formula & symmetry & case & experiment & functional & remark & low-frequency dielectric constant \\
\hline
ordered Mg0.5Cd0.25Zn0.25S & No. 121 & under biaxial strain of +2.4% in the (001) plane, other dimensions fixed & - & DFT (PBE) & - & 8.8 \\
alpha-magnesium chloride & - & - & - & PBE+D3(BJ) & - & 5.4 \\
ordered Hg0.25Zn0.75S & No. 156 & +1.5% equibiaxial strain in (0001) & - & DFT (PBE) & doubtful & 12.1 \\
SnGeO4 & P-421m & - & - & DFT (PBE) & doubtful & 16.1 \\
ordered Ga0.25Al0.75N & No. 215 & -3% equibiaxial strain in (001) & - & DFT (PBEsol) & - & 8.7 \\
t-zirconia & - & - & static permittivity 26 (tetragonal, ceramic, 298 K, at 100 kHz) & DFT (PBEsol) & - & 50.0 \\
Ca6PSbCl6 & P4/mmm & - & - & DFT (PBE) & - & 13.3 \\
Be3CS & No. 156 & - & - & PBE+D3(BJ) & - & 14.8 \\
ordered Hf0.5Zr0.5O2 & No. 65 & +1% strain applied along the [100] axis & Hf0.5Zr0.5O2 (alloy, mixed orthorhombic/tetragonal): static permittivity 36 (298 K, 10 nm ALD film, oxygen-rich (10 s ozone dose), 1 kHz, zero bias, small-signal capacitance) & DFT (PBEsol) & - & 31.0 \\
ordered In0.25Sc0.5Al0.25N & No. 115 & under biaxial strain of +1.5% in the (001) plane, other dimensions fixed & - & DFT (PBEsol) & - & 12.5 \\
hexagonal lithium iodide & - & - & LiI (Fm-3m): static permittivity 16.85 & DFT (PBE) & - & 5.2 \\
Be3ZnS3Se & R3m & - & - & r2SCAN meta-GGA & - & 7.9 \\
ordered InGa0.5Al0.5O3 & No. 187 & -1.5% equibiaxial strain in (0001) & - & DFT (PBE) & - & 11.7 \\
lithium hydride & No. 225 & [110], [001] shear strain component = +5.4% & unstrained LiH (Fm-3m): static permittivity 12.9 (298 K, 7Li isotope) & DFT (PBE) & - & 14.8 \\
ordered Ga0.5Al0.5N & No. 123 & -1.6% equibiaxial strain in (001) & - & DFT (PBEsol) & - & 32.2 \\
ordered Mg2Sn0.5Si0.5O4 & No. 156 & keeping the Mg4GeSiO8 lattice & - & DFT (PBEsol) & - & 9.2 \\